DFT (r2SCAN) gives a nearest-neighbor Sn_Hf–Ta_Hf pair in monoclinic HfO₂ [P2₁/c, monoclinic] (spin-polarized, total moment 0 μB at charge state -1 and 1 μB at charge state -2, not the lowest-energy structure but a metastable one at charge state -1) (remark: such energies were too low in their lab check) a vertical defect-to-conduction-band transition energy, initial charge -2 of 1.13 eV.